Calculated properties

- FeAlF6 in P-31c, neutral Fe-on-Al antisite (Fe_Al), 48-atom simulation cell, with respect to the elemental phases: r2SCAN (remark: doubtful: two programs disagree under PBEsol) formation energy 5.22 eV
- V14WMo in Cmmm, neutral W-on-vanadium antisite (W_V) (site 2 of 6), 32-atom simulation cell, with respect to the elemental phases: optB88-vdW (remark: doubtful: it includes the strain energy of another functional's geometry) formation energy -0.08 eV
- Cd5ZnS4Se2 in Cm, neutral Cd vacancy (V_Cd) (site 2 of 5), 24-atom simulation cell, with respect to the elemental phases: MACE-MPA-0 (machine-learned potential) formation energy 2.73 eV
- ScZn3AlO6 in R3m, neutral Al-on-Zn antisite (Al_Zn) (site 2 of 3), 33-atom simulation cell, with respect to the elemental phases: PBEsol formation energy -2.18 eV
- GaAl4P2Sb3 in Imm2, neutral Ga-on-Al antisite (next to 1 P and 3 Sb), 30-atom cell, from the pure elements: PET-OMat-S+D3(BJ) (machine-learned potential) formation energy 0.06 eV
- Pd15AuSn4 in P4/mmm, neutral Pd-on-Sn antisite (site 2 of 2), 40-atom cell, from the pure elements: PBEsol formation energy 2.23 eV
- Sc8C3N in R-3m, neutral H interstitial, 48-atom cell, from the pure elements: r2SCAN+D3(BJ)-ATM formation energy -1.10 eV
- Cd3Hg3SeTe5 in Pmm2, neutral Cd vacancy (site 1 of 3), 24-atom cell, from the pure elements: vdW-DF (remark: doubtful: it includes the strain energy of another functional's geometry) formation energy 1.32 eV
- Ni6In2N in P4/mmm, neutral Ni vacancy (V_Ni) (12-fold site), 36-atom simulation cell, with respect to the elemental phases: r2SCAN+rVV10 formation energy 0.71 eV
- RhAl3 in P42/mnm, neutral Al vacancy (8-fold site), 32-atom cell, Rh-rich: HSE06 (remark: doubtful: it includes the strain energy of another functional's geometry) formation energy 1.02 eV
- ScZrRh6 in P4/mmm, neutral Rh vacancy (V_Rh) (site 2 of 2), 32-atom simulation cell, with respect to the elemental phases: HSE06 (remark: doubtful: it includes the strain energy of another functional's geometry) formation energy 2.59 eV
- ZnSb2Te in R3m, neutral Zn-on-Te antisite (Zn_Te), 28-atom simulation cell, with respect to the elemental phases: r2SCAN+D3(BJ) formation energy 3.08 eV